Computed values

formula, symmetry, functional, formation energy per atom [eV/atom], experiment
MgRuSi, I4mm, r2SCAN, -0.5, -
Dy3BiGe3S12, P1, r2SCAN, -1.2, -
tetragonal GeAs, -, r2SCAN+rVV10, 0.1, -
orthorhombic CaGeO3 perovskite, -, r2SCAN, -2.5, "CaGeO3 (triclinic, P-1): formation enthalpy -1285.3 kJ/mol, or -2.6642 eV/atom (298 K)"